DFT results

RPBE run on Pt2In3 (#164), (01-11) surface plane (remark: on (01−11), next to Pt) finished: RPBE activation energy for H2 dissociation from the gas phase = 0.46 eV, transition-state energy E_TS for dissociative adsorption of H2 with the RPBE functional = 0.46 eV, RPBE energy of H2 fragments coadsorbed on neighboring sites = 0.25 eV
RPBE run on Sc2MgN (#194), (0001) surface plane (remark: on the Sc side of (0001), nearest to Sc) finished: RPBE activation energy for H2 dissociation from the gas phase = 0.16 eV, transition-state energy E_TS for dissociative adsorption of H2 with the RPBE functional = 0.16 eV, RPBE energy of H2 fragments coadsorbed on neighboring sites = -1.98 eV
RPBE run on ScMg2Ni (#139), (001) surface plane (remark: on the ScMg side of (001), next to Sc) finished: RPBE activation energy for H2 dissociation from the gas phase = 0.322 eV, transition-state energy E_TS for dissociative adsorption of H2 with the RPBE functional = 0.32 eV
RPBE run on BaCo2P2 (#139), (112) surface plane (remark: on (112), nearest to Ba and Co) finished: RPBE activation energy for H2 dissociation from the gas phase = 0.33 eV, transition-state energy E_TS for dissociative adsorption of H2 with the RPBE functional = 0.33 eV
RPBE run on MgPt5As (#123), (001) surface plane (remark: on (001), next to Pt) finished: RPBE activation energy for H2 dissociation from the gas phase = 0.58 eV, transition-state energy E_TS for dissociative adsorption of H2 with the RPBE functional = 0.58 eV, RPBE energy of H2 fragments coadsorbed on neighboring sites = -0.35 eV
RPBE run on Ni4AuAl3 (P4/mmm), (112) surface (remark: on (112), nearest to Ni) finished: RPBE activation energy for H2 dissociation from the gas phase = 0.218 eV
RPBE run on linnaeite (Co3S4), (100) surface plane (remark: on (100), next to Co and S) finished: RPBE activation energy for H2 dissociation from the gas phase = 0.94 eV, transition-state energy E_TS for dissociative adsorption of H2 with the RPBE functional = 0.94 eV, RPBE energy of H2 fragments coadsorbed on neighboring sites = 0.51 eV
RPBE run on Ca3InO (#221), (100) surface plane (remark: on the Ca2O side of (100), next to Ca) finished: RPBE activation energy for H2 dissociation from the gas phase = 0.545 eV, transition-state energy E_TS for dissociative adsorption of H2 with the RPBE functional = 0.54 eV
RPBE run on HfMoN (P4/nmm), (001) surface (remark: on (001), next to Hf and N) finished: RPBE activation energy for H2 dissociation from the gas phase = 0.785 eV, transition-state energy E_TS for dissociative adsorption of H2 with the RPBE functional = 0.78 eV, RPBE energy of H2 fragments coadsorbed on neighboring sites = 0.72 eV
RPBE run on Pt5Se8 (F-43m), (100) surface (remark: on (100), next to Pt) finished: RPBE activation energy for H2 dissociation from the gas phase = 0.72 eV, transition-state energy E_TS for dissociative adsorption of H2 with the RPBE functional = 0.72 eV
RPBE run on Sc4AsS3 (#139), (100) surface plane (remark: on (100), next to Sc) finished: RPBE activation energy for H2 dissociation from the gas phase = 1.43 eV, transition-state energy E_TS for dissociative adsorption of H2 with the RPBE functional = 1.43 eV
RPBE run on Zr2Ta3Si4 (#14), (100) surface plane (remark: on (100), nearest to Ta) finished: RPBE activation energy for H2 dissociation from the gas phase = 0.21 eV